Calculated properties

Crystal  System  Method  Remark  Median of E_site − E_min over the other sites [eV]
additional He atom in a-TaN  ensemble average over cells  r2SCAN on a learned potential's geometries  a learned potential made the glass; too high, as those sites weren't relaxed in DFT  2.64